Simulation summary

With MACE-MPA-0 (machine-learned potential), we obtain for Ta3Nb3CN5 in Pm a G_H of 95.26 GPa, an isotropic Young's modulus in the Voigt–Reuss–Hill (VRH) scheme of 259.7 GPa, a maximum zone-centre vibrational frequency of the computational cell of 575.2 cm-1, an energy relative to the composition-weighted average of TaNbN2 and TaNbC2 in their Pm forms of -2.227 meV per atom, a ν (Hill average) of 0.363 and a polycrystalline longitudinal elastic wave velocity v_l of 6.399 km/s.
With DFT-r2SCAN, we obtain for a sheet of HfSnSe4 in C2/m (2 layers) an EA of 5.25 eV.